DFT results

At the SCAN+rVV10 level, HfS3Se3Zr2 in #1 (remark: doubtful) shows an electron effective mass of 0.61 m_e.
According to vdW-DF, S2Se4Sn2Zr in #156 has an electron effective mass of 0.51 m_e.
At the r2SCAN level, Ba3F3N in #221 shows an electron effective mass of 0.51 m_e.
According to r²SCAN+D3(BJ)-ATM, ordered BaCaSi0.5Ge0.5S4 in #6 has an electron effective mass of 0.81 m_e.